r2SCAN+rVV10//rev-vdW-DF2 gives the reaction Rh(C2H4)2(Cp)* → Rh(cyclo[CCHCHCHCH])(C2H4)2* + H* on Rh(211) precovered with 11.2 H per nm² (periodic surface cell of 1.78 square nanometres) (remark: the same calculation in rev-vdW-DF2 missed its lab check on clean surfaces' barriers; an adsorbate's ring lies on the surface, and has nearly left its metal; an adsorbed state may be short-lived; the slab's lower magnetic state isn't used) an activation barrier from the adsorbed reactant of 0.71 eV.
rev-vdW-DF2 predicts that the SiCl3–H bond-breaking step SiHCl3* → SiCl3* + H* on Si-terminated NbSi2(10-12) with 7.8 CH3 nm⁻² preadsorbed (periodic surface cell of 1.53 square nanometres) (remark: this method missed its lab check on clean surfaces' barriers; the surface itself rearranges; the layer rearranges into a higher form than its reference, and a lower one may exist; may include a further rebuilding of the surface; the saddle is mainly another motion than the bond's breaking) has an activation barrier from the adsorbed reactant of 1.11 eV and an energy of the transition state relative to the gas-phase reactant of 0.78 eV.
rev-vdW-DF2 predicts that the reaction MoCp2Cl2* → MoCp2Cl* + Cl* on Mo(110) precovered with 5.7 CH3 per nm² (periodic surface cell of 1.75 square nanometres) (remark: this method missed its lab check on clean surfaces' barriers; an adsorbed state may be short-lived) has an activation barrier from the adsorbed reactant of 0.52 eV.
RPBE//rev-vdW-DF2 predicts that the reaction CHNC* → CH* + CN* on Sc/Si-terminated ScSi(010) (axes c < a < b) has an activation barrier from the adsorbed reactant of 0.86 eV.